Computed values

| crystal | space group | theory | single-crystal elastic constant C44 [GPa] | single-crystal elastic constant C55 [GPa] | single-crystal elastic constant C66 [GPa] | single-crystal elastic constant C15 [GPa] | single-crystal elastic constant C25 [GPa] | single-crystal elastic constant C35 [GPa] |
|---|---|---|---|---|---|---|---|---|
| Zn₂MnSe₃ | Cc, #9 | r2SCAN | 20.5 | 20.6 | 26.4 | 8.6 | -7.9 | 0.2 |